Within HSE06, ScInGaTiO6 (R3) is found to have a largest atomic spin magnetic moment of 0.765 μB.